| Crystal | Symmetry | Theory | Density [g/cm³] | Energy above the convex hull of competing phases [meV per atom] | Cohesive energy E<sub>c</sub> [eV atom⁻¹] | DOS(E<sub>F</sub>) [per eV per atom] | measured |
|---|---|---|---|---|---|---|---|
| ScHf<sub>2</sub>Sn | Cmcm, #63 | DFT (r2SCAN) | 9.91 | 135 | 5.31 | 0.66 | - |
| B2 LiAl | - | DFT (r2SCAN) | 1.84 | 108 | 2.67 | 0.23 | LiAl (δ, cubic, Fd-3m): density 1.725 g/cm³ |